Crystal  Space group  System  Theory  Remark  Result
ZrTa₅B₆  C2/m  (001) plane strained biaxially by -1%  r2SCAN  -  density of states within about 0.4 eV of the Fermi level 0.188 states/eV per atom; energy relative to the unstrained cell 4.095 meV/atom; mean in-plane stress, positive in tension -5.244 GPa
Ta₂MnCuPt₁₂  I4/mmm  (001) plane strained biaxially by +1%  PBEsol  -  density of states within about 0.4 eV of the Fermi level 0.622 states/eV per atom; spin polarisation near the Fermi level 10.77 %; largest spin moment on one atom 3.872 μB; energy relative to the unstrained cell 2.837 meV/atom; mean in-plane stress, positive in tension 2.978 GPa
Mo₅S₂Se₄Te₄  P3m1  -  HSE06  -  density of states within about 0.4 eV of the Fermi level 0.337 states/eV per atom
Au₂In  Pnma  using the Pd₂In cell parameters  PBEsol  -  density of states within about 0.4 eV of the Fermi level 0.254 states/eV per atom
Zr₃WSe₈  R-3m  -  HSE06  -  density of states within about 0.4 eV of the Fermi level 0.354 states/eV per atom
W₃GaC₂  P6₃/mmc  -  WC  -  density of states within about 0.4 eV of the Fermi level 0.609 states/eV per atom
SrAs₄O₆Br₂  I4/mmm  -  r2SCAN+D3(BJ)  -  density of states within about 0.4 eV of the Fermi level 0.086 states/eV per atom
FePt₃Ni₁₂  P4/mmm  at a pressure of 8 GPa  MGGAC  -  density of states within about 0.4 eV of the Fermi level 0.907 states/eV per atom; spin polarisation near the Fermi level -67.82 %; largest spin moment on one atom 3.167 μB
CaCoGe  Pnma  at 6 GPa  HISS  -  density of states within about 0.4 eV of the Fermi level 0.394 states/eV per atom; shear modulus (Hill average) 56.59 GPa; Young's modulus (Hill average) 146.5 GPa; enthalpy relative to the P4/nmm structure 157.1 meV/atom; Poisson's ratio (Hill average) 0.294; longitudinal speed of sound in a polycrystal 5.716 km/s
PdFe₈Pt₃  P2/m  -  PBEsol  -  density of states within about 0.4 eV of the Fermi level 1.055 states/eV per atom; spin polarisation near the Fermi level -33.77 %; shear modulus (Hill average) 63.56 GPa; Young's modulus (Hill average) 172.1 GPa; largest spin moment on one atom 2.807 μB; Poisson's ratio (Hill average) 0.353
UPt4B  P6/mmm  +1.5% biaxial strain in the (11-20) plane, other dimensions held  LDA  -  density of states within about 0.4 eV of the Fermi level 1.543 states/eV per atom; spin polarisation near the Fermi level 75.53 %; largest spin moment on one atom 2.027 μB; mean in-plane stress, positive in tension 7.914 GPa
Ni₂Cu₇Sn₃  P3m1  -  r2SCAN  -  density of states within about 0.4 eV of the Fermi level 0.299 states/eV per atom
Fe6In2SnPb3  Imm2  at 3 GPa  optB86b-vdW  not the ground state  density of states within about 0.4 eV of the Fermi level 0.728 states/eV per atom; spin polarisation near the Fermi level -33.85 %; largest spin moment on one atom 2.095 μB
RhPdIn₂  Pm-3m  -  mBEEF  -  density of states within about 0.4 eV of the Fermi level 0.482 states/eV per atom
SrV₂O₄  Cmcm  using the CaV₂O₄ cell parameters  r2SCAN  -  density of states within about 0.4 eV of the Fermi level 0.455 states/eV per atom; shear modulus (Hill average) 138.2 GPa; Young's modulus (Hill average) 353.2 GPa; Poisson's ratio (Hill average) 0.277; longitudinal speed of sound in a polycrystal 8.658 km/s; transverse speed of sound in a polycrystal 4.805 km/s
W₆Fe₇  R-3m  -  PBEsol  doubtful  density of states within about 0.4 eV of the Fermi level 1.126 states/eV per atom; spin polarisation near the Fermi level -10.06 %; largest spin moment on one atom 0.878 μB